amorphous silicon boron oxynitride (Si0.91B0.09O0.135N1.213)
functional: r2SCAN+rVV10
remark: a learned potential made the glass
mean Born charge (B): 2.07 e
mean Born charge (N): -2.40 e
mean Born charge (O): -2.06 e
mean Born charge (Si): 3.31 e